Computed values

At the HSE06+D3(BJ) level, Pt2BiSe3 (space group R-3m) shows a density of states within about 0.4 eV of the Fermi energy of 0.358 states/eV per atom.